{"formula": "LiNbO3-type lithium tantalate", "case": "Sc(Ta)", "xc": "r2SCAN meta-GGA", "remark": "this charge state isn't settled", "Bader charge of the Sc atom (defect charge +2) [e]": 2.10, "Bader charge of the Sc atom (defect charge +1) [e]": 2.08, "Bader charge of the Sc atom (defect charge -2) [e]": 2.12}
{"formula": "ScF3(100) at its sixfold site", "case": "top Sc atom (originally bonded to 6 F) carrying 1 TMEDA (TMEDA = tetramethylethylenediamine), 1.62 nm² cell", "xc": "r2SCAN+rVV10", "Bader charge of the Sc atom [e]": 2.25, "total Bader charge of the ligands [e]": 0.22, "outward displacement of the Sc atom [Å]": -0.17, "length of the Sc atom's shortest bond to the surface [Å]": 1.96, "number of the Sc atom's remaining bonds to the surface": 5}